According to LDA, SnSSe in #8 (+2% equibiaxial strain in (001)) has an electron effective mass of 0.36 electron masses.